Simulation summary

compound; symmetry; theory; net moment [μB/atom]
Ge₂Sb₂Te₃Se₂; P-3m1; r2SCAN+D4; 0.00
CuBeAs; F-43m; HSEsol; 0.00
InY₂Ge₂; P4/mbm; DFT (r2SCAN); 0.00
mercurous nitrate (HgNO₃); P-1; r2SCAN+rVV10; 0.00
WEuCa₂O₆; R3; DFT (r2SCAN); 0.70
LiBeCO₃F; R3; hybrid DFT (HSE06); 0.00
Hf₆SiAs₂; P-62m; DFT (r2SCAN); 0.00
rock-salt cobalt monohydride; -; DFT-PBE; 0.60
cesium magnesium iodide (CsMgI₃); P6₃/mmc; r2SCAN+rVV10; 0.00
PbFeO(BO3); Pnma; r2SCAN+U; 0.00
CrNa₃O₇; Cmm2; DFT-PBE; 0.00
Li2ReO4; I41md; DFT (r2SCAN); 0.14
Tl₃OI; Pm-3m; r2SCAN+rVV10; 0.00
TiMnCa₂O₆; P2₁/c; DFT-PBE; 0.00
bismuth triazide (Bi(N₃)₃); P-1; r2SCAN+rVV10; 0.00
zinc indium telluride (ZnIn₂Te₄); I-4; r2SCAN+rVV10; 0.00